We ran r²SCAN+rVV10 on one W adatom on the Ti(0001) surface biaxially compressed by 1.5% (remark: not checked against measurements; functionals disagree on its spin) and found that its hopping diffusion barrier E_hop along the lowest-barrier direction is 0.056 eV.

When a W-for-Hf substitution next to a vacant Zr site (W_{Hf}–Va_{Zr}) in HZO (Pc, #7) (polar orthorhombic phase, Hf and Zr in alternate (001) planes, charge -1, spin 1/2, about C1 symmetry, nucleus: Zr with 7 O at 2.04 to 2.31 Å, 3.22 Å from the atom with the most spin) is calculated with DD-PBE0 on HSE06 geometries (remark: this charge is never the stable one), the Voronoi atomic spin population ρ is -0.003 electrons.